Calculated properties

Crystal, Space group, Functional, r²SCAN energy gap without spin-orbit interaction [eV]
Ag2CdSiTeS3, "Cm, monoclinic", r2SCAN meta-GGA, 0.96
C9H12N2O7S, P-1, r2SCAN meta-GGA, 3.23
Mg6HfS8, "Fm-3m, cubic", r2SCAN meta-GGA, 2.78
KLiSi2O5, P21, r2SCAN meta-GGA, 5.55
Cs2NaAsBr6, "Fm-3m, cubic", r2SCAN meta-GGA, 2.73
Cs2RaP2O6, "R-3m, rhombohedral", r2SCAN meta-GGA, 5.00
K2Au(HF2)F4, "P-1, triclinic", r2SCAN meta-GGA, 3.14
Na3CdSbSe4, "P2_1/c, monoclinic", r2SCAN meta-GGA, 2.21
ScSbO4, Cmmm, r2SCAN meta-GGA, 2.35
Rb2Cd3Cl8, "C2/m, monoclinic", r2SCAN meta-GGA, 4.34
ordered SnBr0.5Cl1.5, "C2/m, monoclinic", r2SCAN meta-GGA, 2.77
CsGaMo2O8, "P-3m1, trigonal", r2SCAN meta-GGA, 4.49